Crystal & Symmetry & System & Method & Remark & Isotropic ²⁷Al hyperfine coupling a [MHz] & Axial ²⁷Al hyperfine coupling b (A∥ = a + 2b) [MHz] \\
\hline
wurtzite aluminum nitride & P6$_{3}$mc, no. 186 & Sc$_\text{Al}$-V$_\text{N}$ pair, charge -2, spin 1/2, about C1 symmetry, nucleus: Al with 3 N at 1.93 to 1.96 Å, 2.77 Å from the atom with the most spin & HSE06 & the isotropic part lacks core polarization & -23.8 & 5.71 \\